Calculated properties

Q: What does DD-PBE0 on HSE06 geometries give for the carbon-lanthanum pair (C(O)–La(Hf)) in ferroelectric orthorhombic HfO2 (charge 0, spin 1/2, on the O site with 4 Hf at a mean 2.18 Å, about C1 symmetry, nucleus: Hf with 6 O at 1.99 to 2.30 Å and 1 C at 2.17 Å, 2.17 Å from the atom with the most spin) (remark: the electron may be partly the host's own)?
A: The net spin on the atom (in its Voronoi cell) is 0.023 electrons.

Q: What does DD-PBE0 on HSE06 geometries give for a scandium-on-silicon substitution (Sc(Si)) in 3C-SiC (3C polytype, charge 0, spin 1/2, about C3v symmetry, nucleus: Si with 4 C at 1.88 Å, 4.53 Å from the atom with the most spin, mean of 3 alike)?
A: The net spin on the atom (in its Voronoi cell) is 0.008 electrons.